First-principles data

Crystal & Symmetry & Case & Theory & Transport effective mass of electrons for n = 10²⁰ cm⁻³ at 300 K [mₑ] & (S²σ)_max for electron doping (CRTA, τ = 10 fs, T = 300 K) [μW/(cm K²)] & n-type PF_max (best axis, 300 K, τ = 10 fs) [μW/(cm K²)] & Hole m*_cond at p = 10²⁰ cm⁻³ and 300 K [mₑ] & p-type power factor maximised over carrier concentration at 300 K for a 10 fs scattering time [μW/(cm K²)] & Doping-optimized p-type power factor along the most favorable axis at 300 K for a 10 fs scattering time [μW/(cm K²)] \\
\hline
Cd2CuGaTe4 & I-42m & temperature: 300, doping: 20 & r²SCAN with spin-orbit coupling & 0.25 & 1.0 & 1.1 & 0.63 & 5.6 & 5.8 \\
BaTe3Zr & Pnma & temperature: 300, doping: 20 & r²SCAN with spin-orbit coupling & 0.59 & 8.5 & 22.9 & 0.69 & 6.8 & 10.0 \\